Calculated properties

1. ordered Mg0.5Cd0.5Te (R3m): TASK excess of the minimum direct energy gap over E_g (DFT, TASK functional) 0.00 eV
2. Ta2Hf3Mg2O13 (P1): PBE calculated bandgap energy 3.62 eV
3. TcCrLi2O4 (Cm): r2SCAN+rVV10 magnetization M 0.12 μ_B/atom
4. MgCd2O(OH)4 (P-3m1): r2SCAN+D3 calculated min. direct gap 1.72 eV
5. WRb2O4 (P-3m1): PBE magnetization M 0.00 μ_B/atom
6. Au3I5 (I4/m): r2SCAN+D4 formation energy 0.02 eV per atom
7. TaCrLiO6 (P-421m): r2SCAN calculated density 5.86 g/cm3, energy above the convex hull of competing phases 124 meV/atom, atomisation energy per atom 5.64 eV per atom
8. ZnMoN2 (P-6m2): r2SCAN formation energy -0.36 eV per atom